We ran N12 on neutral Y on the Cu site in tetragonal YScCu [I4mm] (27-atom cell) and found that its density of states N(E) averaged over approximately EF ± 0.4 eV is 1.234 states/eV per atom.
We ran DFT (r2SCAN) on tetragonal IrRh3 [I4/mmm] and found that its density of states N(E) averaged over approximately EF ± 0.4 eV is 1.161 states/eV per atom.